Computed values

1. amorphous Ta2O5, reaction Ta-O + HF → Ta-F + H-O of one molecule with one Ta-O bond, at one 1.89 Å bond picked for a low product, with the attacked Ta bonded to 6 O, and the leaving O to 2 Ta at an angle of 151° to the bond: PBE0-D3(BJ) on r2SCAN+rVV10 geometries (remark: a learned potential made the glass) calculated zone-center band gap of the bare supercell before adding the molecule 5.48 eV